Calculated properties

Ca2ZnN2 (I4/mmm, tetragonal); r²SCAN; shear modulus 49 GPa; Young's modulus 124 GPa
Ti3V2Ge3 (P63/mcm); r²SCAN; shear modulus 90 GPa; Young's modulus 224 GPa
Li2CaI4 (Cmmm); r2SCAN+rVV10; magnetic moment 0.0 μB/atom
Fe6AlGe (P4/mmm), double counting: fixed, bands: pbesol, kelvin: 600; PBEsol+DMFT at 600 K with a fixed double counting; magnetic ions' share of the states at the poorer edge of the gap by DMFT, taken as 0 if there is no gap or a wide band sets it 0.00 %; mean lasting moment of the Fe atoms by DMFT 1.53 μB